First-principles data

[r2SCAN] Bi3AlTa12O36 in Cm, (100) surface (remark: may be polar): surface energy = 1.10 J/m²
[r2SCAN] Bi3GaTa12O36 in Cm, (010) surface: surface energy = 0.78 J/m²